## a-InGaZnO (In:Ga:Zn = 2:3:1), O atom (bonded to 2 In and 1 Ga; 3.50 Å from the defect) at an O vacancy (charge 0; the missing O was bonded to 1 In, 1 Ga and 1 Zn; nearest metals In at 1.8 Å, Ga at 2.0 Å, Zn at 2.2 Å, In at 3.3 Å and In at 3.5 Å)
DFT-r2SCAN results
remark: not checked against measurements; a learned potential made the glass; includes a lasting rearrangement of the glass; with the core hole its sign may differ
initial-state O 1s binding-energy shift (relative to its element's mean in the defect-free film): -0.07 eV
initial-state O 1s binding-energy shift (relative to the same atom without the defect): -0.10 eV

## a-Ga-Zn-O (cation ratio Ga:Zn = 1:1), O atom (bonded to 4 Zn; 3.75 Å from the defect) at an O vacancy (charge +2; the missing O was bonded to 1 Ga and 3 Zn; nearest metals Ga at 2.1 Å, Zn at 2.2 Å, Zn at 2.3 Å, Zn at 2.4 Å and Zn at 3.7 Å)
HSE06 on r2SCAN geometries results
remark: such values missed their lab check; a learned potential made the glass; the sign means little, as η is near 1
quadrupole coupling C_Q of ¹⁷O: 2.33 MHz

## hexagonal WC (P-6m2), isostructural with WC, tensile axis [2-1-10], superposed isotropic tensile stress held at 2 GPa, remaining stresses relaxed, stress and strain with respect to the hydrostatically expanded crystal
DFT-r2SCAN results
volume change (at 15% tensile strain): 8.1 %
volume change (at 17.5% tensile strain): 9.2 %
volume change (at 20% tensile strain): 10.4 %
volume change (at 22.5% tensile strain): 11.4 %
volume change (at 25% tensile strain): 11.8 %
volume change (at 27.5% tensile strain): 12.3 %

## GaSb (F-43m) with Ca on 3.12% of the Ga sites (5.5×10²⁰ cm⁻³), periodic array of neutral dopants, at the undoped r2SCAN+rVV10 lattice, site symmetry 3m, no spin-orbit coupling
LAK on r2SCAN geometries results
remark: not checked against measurements; another form is close in energy, and other methods may prefer it
Fermi level below the valence band edge (undoped host with as many holes in jellium): 0.254 eV

## β-Ga2O3 (C2/m), Ga-site Pd (Pd_Ga), at the Ga site with 6 O neighbors (average distance 2.00 Å), spin moment 0 μB in the +1 charge state and 1 μB in the 0 charge state
HISS results
remark: such values missed their lab check
emission width at 0 K (electron capture at charge +1): 0.61 eV

## bare GaP (110) surface, reaction As(CH3)3(g) → As(CH3)2* + CH3* (dissociative adsorption; As(CH3)2 goes to the P atom and CH3 to the Ga atom) at two bonded surface atoms (bare Ga and bare P), slab area 1.25 nm² per cell
rev-vdW-DF2//r2SCAN+rVV10 results
remark: not checked against measurements
adsorption energy before reaction (negative if bound): -1.09 eV
reaction energy (from the separated reactants to the product): -1.12 eV

## a-InGaZnO (In:Ga:Zn = 1:1:2), O atom (bonded to 2 In and 2 Zn; 3.29 Å from the defect) at an O vacancy (charge 0; the missing O was bonded to 2 In, 1 Ga and 1 Zn; nearest metals Ga at 1.6 Å, In at 1.9 Å, Zn at 2.3 Å, In at 2.7 Å and Ga at 3.0 Å)
DFT-r2SCAN results
remark: not checked against measurements; a learned potential made the glass; includes a lasting rearrangement of the glass; with the core hole its sign may differ
initial-state O 1s binding-energy shift (relative to its element's mean in the defect-free film): 0.16 eV
initial-state O 1s binding-energy shift (relative to the same atom without the defect): -0.18 eV

## gas-phase ion-pair formation e⁻ + SiF2(NHtBu) → SiF(NHtBu)⁺ + F⁻ + e⁻
CCSD(T)//ωB97X-D3(BJ) results
remark: not checked against measurements
thermochemical threshold energy at 0 K: 9.92 eV

## zb-AlN:Sr,Sn with Sr on 25% and Sn on 25% of cation sites, 0 GPa, Al24Sr12Sn12N48 quasirandom supercell, single configuration
HSE06 on r2SCAN+rVV10 geometries results
remark: not checked against measurements
highest filled level relative to the wurtzite phase's (aligned at the anions): -0.08 eV
lowest empty level relative to the wurtzite phase's (aligned at the anions): -0.02 eV

## zb-GaN:Be,Zr with Be on 16.7% and Zr on 16.7% of cation sites, 0 GPa, Ga32Be8Zr8N48 quasirandom supercell, single configuration
HSE06 on r2SCAN+rVV10 geometries results
remark: this method missed its lab check
computed band gap (counting any defect levels): 3.42 eV

## Br/Si(100)-(2×1) (two Br per dimer, one on each atom), one impact of a neutral 50 eV Ar atom, straight down the normal, aimed 0.93 Å off the Br atom sitting 2.1 Å above the top and 0.70 Å off the Si atom at the top, slab at 0 K, at the point of strongest force on the projectile
PBEsol on r2SCAN geometries results
remark: not checked against measurements; one trajectory, not a mean
potential energy (relative to the slab at rest and the projectile far away): 21.35 eV

## trigonal Pd2Al3 (P-3m1), O in an interstitial position (O_i), forcing a single Pd atom off its regular site
RPBE + defect scattering theory results
remark: not checked against measurements; less reliable, as a host atom has left its site
residual resistivity in the dilute limit (averaged over directions): 27.3 μΩ cm per at.%

## the reaction Al(N(CH3)2)3* → Al(N(CH3)2)2* + N(CH3)2* on Al/Sc-terminated Al3Sc(111) precovered with 3.4 N(CH3)2 per nm², 2.03 nm² cell
harmonic transition-state theory on RPBE//rev-vdW-DF2 results
remark: the layer rearranges into a higher form than its reference, and a lower one may exist; any barrier to entering the layer is left out; may be too fast, as any rise to the separated fragments isn't counted
log10 of the reaction probability per collision from the gas (300 °C, if the layer doesn't block it): -31.9

## SiH3CH3* → SiH2CH3* + H* on Br-precovered, Si-terminated tetragonal WSi2(112) (6.4 Br/nm²), cell cross-section 1.24 nm^2
rev-vdW-DF2 results
remark: this method missed its lab check on clean surfaces' barriers; the layer has a lower arrangement that the search missed; the surface itself rearranges
energy of the transition state relative to the gas-phase reactant: 0.53 eV

## CH2CHCHC* on Al/Cu-terminated θ-CuAl2(101)
RPBE//rev-vdW-DF2 results
remark: the same calculation in rev-vdW-DF2 missed its lab check; the surface itself rearranges
formation energy (against CH4(g) and H2(g)): 6.20 eV

## TiSi2 deposition via TiI4(g) + 2 SiHCl3(g) + 4 H2(g) → TiSi2(s) + 6 HCl(g) + 4 HI(g)
CCSD(T) with measured sublimation enthalpies and rev-vdW-DF2's formation energy of the solid results
reaction enthalpy at 298 K: 6.55 eV

## outward diffusion of N at the Mo(100) surface, the most weakly bound atom of an adsorbed layer of 5.0 N atoms/nm² (4 per cell), with the others left on the surface, from its most stable site 2.15 to 4.3 Å deep to that up to 2.15 Å deep
rev-vdW-DF2 + harmonic transition-state theory results
remark: not checked against measurements
log10 of the rate constant in s⁻¹ (200 °C): -8.7
log10 of the rate constant in s⁻¹ (300 °C): -4.9
log10 of the rate constant in s⁻¹ (400 °C): -2.3

## bare monoclinic-phase HfO2(-111), reaction BCl3 → BCl2* + Cl* (dissociative adsorption), slab area 1.31 nm² per cell
transition-state theory on r2SCAN+rVV10 results
remark: this method missed its lab check on barriers
log10 of the rate constant of crossing the barrier in s⁻¹ (from the adsorbed state, 100 °C): 10.5
log10 of the rate constant of crossing the barrier in s⁻¹ (from the adsorbed state, 200 °C): 11.0
log10 of the rate constant of crossing the barrier in s⁻¹ (from the adsorbed state, 300 °C): 11.4
log10 of the rate constant of crossing the barrier in s⁻¹ (from the adsorbed state, 400 °C): 11.6

## amorphous In-Ga oxide (In:Ga = 1:1), O atom (bonded to 1 In and 2 Ga at 1.87 to 2.18 Å), defect-free, quenched sample 7
DFT-r2SCAN results
remark: such values missed their lab check; a learned potential made the glass; the sign means little, as η is near 1
quadrupole coupling C_Q of ¹⁷O: -4.47 MHz
field-gradient asymmetry η: 0.98

## polar o-Hf0.5Zr0.5O2(001) (space group Pca2_1) between HfN(001) electrodes in short circuit, 8 cation planes thick, ordered alloy, rock-salt HfN strained to fit the film, abrupt single-domain model, polarization counted from cubic fluorite, at the interface that the polarization points away from
r2SCAN+rVV10 results
remark: not checked against measurements; the film became distorted at an interface; the film reconstructed here
distance from the film's outermost cations to the electrode's first plane: 2.78 Å
buckling of the electrode's first plane: 0.22 Å
Bader charge of the nearer half of the electrode: 1.98 e/nm²
mean Bader charge of the film's outermost O: -1.37 e
greatest height of the film's O beyond its outermost cations: 0.76 Å

## elementary step HCOOH* → HCO* + OH* on Ru(10-15) at an O precoverage of 8.9 nm⁻², cell cross-section 1.35 nm^2
RPBE//rev-vdW-DF2 results
remark: the layer rearranges into a higher form than its reference, and a lower one may exist; the barrier may be too high, as the path starts above the reactants' lowest state; the search may have missed a lower arrangement of the layer
reverse activation barrier from the separately adsorbed products: 1.20 eV

## sapphire (Al2O3), defect pair of O-site Cl and Al-site Y (Cl_O–Y_Al), charge +2, spin 1/2, about C1 symmetry, nucleus: Al with 5 O at 1.78 to 2.02 Å, 2.37 Å from the atom with the most spin
DD-PBE0 on HSE06 geometries results
remark: the isotropic part lacks core polarization
isotropic ²⁷Al hyperfine coupling a: -16.3 MHz
axial ²⁷Al hyperfine coupling b (A∥ = a + 2b): 0.38 MHz

## CH2OH(ads) → HCHO(ads) + H(ads) on clean Si-terminated ZrSi2(021), axes c < a < b
harmonic transition-state theory on optB88-vdW//rev-vdW-DF2 results
remark: the same calculation in rev-vdW-DF2 missed its lab check on barriers
log10 of the forward rate constant in s⁻¹ (200 °C): 6.7
log10 of the forward rate constant in s⁻¹ (300 °C): 7.8
log10 of the forward rate constant in s⁻¹ (400 °C): 8.6
log10 of the backward rate constant in s⁻¹ (300 °C, per site at unit coverages): 2.8

## GaN(10-10), with one OH on each top Ga and one H on each top N, etch step *Ga + *NH + HF(g) + H2O(g) → *Ga-F + *NH-H + H2O(g) (HF splitting its H-F bond over Ga and NH, with H2O as the proton's relay), 0.99 nm² cell
r2SCAN+rVV10 results
remark: not checked against measurements; a higher saddle may lie on the way; other bonds change too; the saddle may be that of another motion
activation barrier (from the adsorbed state): 1.05 eV
transition-state energy (relative to the separated reactants): -0.34 eV
reverse barrier (from an intermediate): 1.33 eV

## gas-phase protolysis Ni(CH2CHCH2)Cp + CH3C(O)OH → Ni(CH2CHCH2)(CH3C(O)O) + CpH
ωB97M-V//ωB97X-D3(BJ) results
remark: this method missed its lab check on transition metals' reaction enthalpies
reaction enthalpy at 298 K: 23.0 kJ/mol
Gibbs energy of reaction at 100 °C and 1 bar: 22.9 kJ/mol
Gibbs energy of reaction at 200 °C and 1 bar: 22.9 kJ/mol
Gibbs energy of reaction at 300 °C and 1 bar: 23.0 kJ/mol
Gibbs energy of reaction at 400 °C and 1 bar: 23.1 kJ/mol

## Ca and Nb co-doped wurtzite GaN (25% and 12.5% of cation sites, respectively), σ = 0, Ga30Ca12Nb6N48 SQS (one configuration), homogeneous P reversal, wurtzite → h-BN-like → inverted wurtzite
r2SCAN+rVV10 results
remark: not checked against measurements
switching barrier: 211.9 meV per formula unit
energy of the reversed state relative to the start, with the dopants left in place: 12.2 meV per formula unit
spontaneous polarization (half the charge switched along c): 116.9 μC/cm²

## breaking of the Si-N bond of Si(SiH3)2(NH2)-NHSiH3 by HF2⁻ in water (silicon-rich nitride cluster model), 3 additional explicit H₂O, etchant at 1 mol L⁻¹, associative reaction path
ωB97M-V/SMD//B3LYP-D4 results
remark: this method missed its lab check; the change with temperature is unreliable; probably overstates the barrier, as another protonated group would leave first; ωB97M-V's Si-N barriers are far below those from measured etch rates
Gibbs energy barrier at 80 °C (largest rise from the reactants or any minimum reached first): 49.1 kJ/mol
log10 of the Eyring rate per bond in s⁻¹ (80 °C, 1 mol/L of etchant): 5.6

## hexagonal WS2 (P6_3/mmc), 2H structure, (10-10)[-12-10] shear strain applied, other strain components free to relax
r2SCAN+rVV10 results
remark: past the first instability in r2SCAN+rVV10
volume change (at 14% shear strain): 0.8 %
volume change (at 17.5% shear strain): 1.1 %
volume change (at 21% shear strain): 1.3 %
volume change (at 24.5% shear strain): 1.2 %
volume change (at 28% shear strain): 0.6 %

## a-InGaZnO (In:Ga:Zn = 2:1:3), hydroxyl's O at an O vacancy holding two H (charge +2)
LAK on r2SCAN geometries results
remark: such values missed their lab check; a learned potential made the glass; some sites include a lasting rearrangement of the glass
size of the quadrupole coupling C_Q of ¹⁷O (mean over 7 sites): 5.19 MHz
size of the quadrupole coupling C_Q of ¹⁷O (lowest of 7 sites): 3.63 MHz
size of the quadrupole coupling C_Q of ¹⁷O (highest of 7 sites): 7.42 MHz
scatter (1σ) of the size of the quadrupole coupling C_Q of ¹⁷O (over 7 sites): 1.50 MHz

## bixbyite In2O3 (Ia-3), In-site Mo (Mo_In), charge +1, spin 1, on the In site with 6 O at a mean 2.19 Å, about C2 symmetry, nucleus: In with 6 O at 2.17 to 2.27 Å, 3.38 Å from the atom with the most spin, mean of 2 alike
DFT-HSE06 results
remark: the isotropic part lacks core polarization
isotropic ¹¹⁵In hyperfine coupling a: 104 MHz
axial ¹¹⁵In hyperfine coupling b (A∥ = a + 2b): 1.55 MHz

## clean RuAl(110) surface, ordered monolayer of the alkyne C10H18 (R-C≡CH → RCC* + ½ H2, R = octyl)
BEEF-vdW on rev-vdW-DF2 geometries results
remark: this kind of calculation missed its lab check; r2SCAN+rVV10's magnetism here may be an artefact
packing density with the lowest energy per molecule (out of 3.19, 3.99 and 5.32): 3.99 molecules/nm²

## a-In-Zn-O (cation ratio In:Zn = 1:1), O atom (neighbours Zn at 2.06 Å (which has 4 O), Zn at 2.17 Å (5 O), In at 2.22 Å (6 O), In at 2.29 Å (6 O), In at 2.29 Å (6 O)), quenched structure 6, no defects
r2SCAN ΔSCF results
remark: not checked against measurements; a learned potential made the glass
core-level O 1s binding-energy shift (relative to its element's mean in the defect-free film): -0.17 eV